Calculated properties

* glassy 68SnO₂-32ZnO (mol%): r2SCAN with HSE06's shift (remark: a learned potential made the glass) computed E_g (Tauc) 2.16 eV, index of refraction (n) for 633 nm light 2.068
* glassy Ge₂₅Sb₂₀As₁₈S₃₇: r2SCAN with HSE06's shift (remark: a learned potential made the glass; this method failed a lab check: Tauc gap, between like materials) computed E_g (Tauc) 0.763 eV
* amorphous Sn75Ga13Zn12 oxide: r2SCAN with HSE06's shift (remark: a learned potential made the glass) computed E_g (Tauc) 2.18 eV, index of refraction (n) for 633 nm light 2.073
* glassy Hf₀.₇₇La₀.₁₅Zr₀.₀₈O₀.₉₆₂N₀.₆₄₂: r2SCAN with HSE06's shift (remark: a learned potential made the glass) computed E_g (Tauc) 3.34 eV, index of refraction (n) for 633 nm light 2.398
* non-crystalline Hf-Zr-O-N (cation ratio Hf:Zr = 80:20, N/(N+O) = 0.41): r2SCAN with HSE06's shift (remark: a learned potential made the glass) computed E_g (Tauc) 3.34 eV, index of refraction (n) for 633 nm light 2.440
* glassy Ge₄₀Ga₁₆Te₄₄: r2SCAN with HSE06's shift (remark: a learned potential made the glass; this method failed a lab check: Tauc gap, between like materials) computed E_g (Tauc) 0.488 eV
* glassy 90.5Ta₂O₅-9.5SiO₂ (mol%): r2SCAN with HSE06's shift (remark: a learned potential made the glass) computed E_g (Tauc) 4.76 eV, index of refraction (n) for 633 nm light 2.068
* glassy Ge₃₉Sb₁₉Te₂₂Se₂₀: r2SCAN with HSE06's shift (remark: a learned potential made the glass; this method failed a lab check: Tauc gap, between like materials) computed E_g (Tauc) 0.450 eV
* glassy 62.6In₂O₃-27.6SiO₂-9.8GeO₂ (mol%): r2SCAN with HSE06's shift (remark: a learned potential made the glass) computed E_g (Tauc) 2.52 eV, index of refraction (n) for 633 nm light 1.988
* amorphous Ta53Sc47 oxide: r2SCAN with HSE06's shift (remark: a learned potential made the glass) computed E_g (Tauc) 4.96 eV, index of refraction (n) for 633 nm light 2.118
* amorphous Hf76Si24 oxynitride with 23% N: r2SCAN with HSE06's shift (remark: a learned potential made the glass) computed E_g (Tauc) 4.13 eV, index of refraction (n) for 633 nm light 2.110
* glassy 75.9SiO₂-17.1SrO-7Y₂O₃ (mol%): r2SCAN with HSE06's shift (remark: a learned potential made the glass) computed E_g (Tauc) 6.66 eV, index of refraction (n) for 633 nm light 1.596